First-principles data

crystal, space group, case, functional, remark, result
bare cobalt (0001) substrate, -, "band of the Mo-Cl stretch of Cl bonded to Mo (one mode per cell) at the reacting site after the step MoO2Cl2 → MoOCl2* + O*, simulation cell of 0.8 nm²", rev-vdW-DF2, such values missed their lab check in r2SCAN+rVV10; the product may have lower forms, harmonic wavenumber 385 cm-1
amorphous SiO₂ with a surface OH density of 4.1 nm⁻², -, "band of the O-H stretch of hydrogen-bonded OH bonded to Si (one mode per cell) at the reacting site before the step O-H* + O-Ru(C5H5)* → (O)2Ru* + CpH (earlier: RuCp2 binds at O-H and loses Cp as CpH), simulation cell of 1.5 nm²", rev-vdW-DF2, "such values missed their lab check in r2SCAN+rVV10; one small patch, and a learned potential made the glass", harmonic wavenumber 3347 cm-1
a shorted capacitor of wurtzite Al0.67Sc0.33N (0001) on Mo(110) and under Al(111), -, "8 cation planes thick, ordered alloy with zigzag chains of the rarer cation, bcc Mo and fcc Al strained to fit the film, abrupt single-domain model, at the top electrode", LDA on r2SCAN+rVV10 geometries, the same calculation in r2SCAN+rVV10 missed its lab check; an electrode reconstructed; includes any change in the interface's bonding, change in the electron barrier on polarization switching (pointing away from the electrode minus toward it) -0.04 eV
polar orthorhombic (Pca21) Hf0.5Zr0.5O2, -, "(011) film at -2% biaxial strain, one quasi-random Hf16Zr16O64 cell, uniform polarization reversal with the polar and spacer layers swapping roles", r2SCAN, the same calculation in r2SCAN+rVV10 missed its lab check; real films switch at far lower fields, intrinsic coercive field from the path's steepest slope (forward) 12.7 MV/cm; intrinsic coercive field from the path's steepest slope (backward) 12.8 MV/cm
"reconstructed, F-bearing fluorinated wurtzite ZnO(10-10) after substitution of F for O (3.0 O sites per nm², 2 F per site)", -, cell area 1.34 nm², r2SCAN+rVV10, "a rebuilt layer, which a real surface needn't reach; from a provisional projection", "mean ICOHP of the intact back bonds to F, O before the modification (surface Zn bonded to 1 F of the added atoms) -1.95 eV"
reaction Ru(dmpd)2* → Ru(dmpd)* + dmpd* on Ru(0001) precovered with 3.8 NH per nm², -, "1.59 nm² cell, dmpd: 2,4-dimethylpentadienyl", harmonic transition-state theory on RPBE//rev-vdW-DF2, "the path may rise further; any barrier to entering the layer is left out; only an estimate, as no saddle converged; may be too fast, as any rise to the separated fragments isn't counted", "log10 of the reaction probability per collision from the gas (300 °C, if the layer doesn't block it) -26.0"
beta-Si3N4, P63/m, "As on Si's site, charge -3, As relaxed off the site, like an interstitial beside a vacancy, no free-carrier scattering, averaged over directions", r2SCAN + T-matrix and Boltzmann transport, this method missed its lab check on dopants that give free carriers; the defect's scattering is probably a little low; this method makes the pure crystal's conductivity far too high, lattice thermal conductivity at 300 K (1e17 defects/cm³) 204 W/(m K); lattice thermal conductivity at 300 K (1e18 defects/cm³) 195 W/(m K); lattice thermal conductivity at 300 K (1e19 defects/cm³) 145 W/(m K); lattice thermal conductivity at 300 K (1e20 defects/cm³) 62.6 W/(m K)
GaP, -, "Au substitutional on Ga, charge +1, spin 3/2, about Td symmetry, nucleus: P with 4 Ga at 2.36 to 2.37 Å, 5.95 Å from the atom with the most spin, mean of 12 alike", HSE06, the ground state is unsure; the isotropic part lacks core polarization, isotropic ³¹P hyperfine coupling a 10.4 MHz; axial ³¹P hyperfine coupling b (A∥ = a + 2b) 5.45 MHz